Simulation summary

Within r2SCAN+U, Sr3MnFeO7 (strontium manganese iron oxide) in I4mm is found to have a conduction-band effective mass of 1.10 m0.

the Ta-Ru-Rh-Ga compound TaRuRhGa in I-4m2 was studied in r2SCAN meta-GGA, where its mean interband ε″ (800–2500 nm) equals 9.3.